When C11H18O3S2 (space group C2) is calculated with r2SCAN+rVV10, the energy separation ΔE to the next valence band is 0.01 eV.